Calculated properties

When Co$_3$Fe$_2$ (I4/mmm) is calculated with PBEsol, the ΔE$_f$ is 0.00 eV atom⁻¹.
When Zn$_2$AgAu$_2$Sr (P$\bar{3}$m1) is calculated with MACE-MPA-0 (machine-learned potential), the ΔE$_f$ is -0.42 eV atom⁻¹.
When Mg$_6$TeS$_5$ (Cm) is calculated with PET-OMat-S+D3(BJ) (machine-learned potential), the ΔE$_f$ is -1.27 eV atom⁻¹.
We ran r²SCAN+D4 on wurtz-stannite GaCd$_2$AgSe$_4$ (Pmn2$_1$) and found that its ΔE$_f$ is -0.63 eV atom⁻¹.
We ran LDA on ScGeSbSe4 (R3m) (remark: doubtful: it includes the strain energy of another functional's geometry) and found that its ΔE$_f$ is -0.72 eV atom⁻¹.
We ran MACE-MPA-0 (machine-learned potential) on MgHgZn2S4 (R3m) and found that its ΔE$_f$ is -0.77 eV atom⁻¹.
When CuSr$_2$O$_4$ (I4/mmm) is calculated with PBEsol, the ΔE$_f$ is -1.89 eV atom⁻¹.
When Al$_2$Ga$_4$P$_3$As$_3$ (P$\bar{4}$m2) is calculated with WC (remark: doubtful: it includes the strain energy of another functional's geometry), the ΔE$_f$ is -0.40 eV atom⁻¹.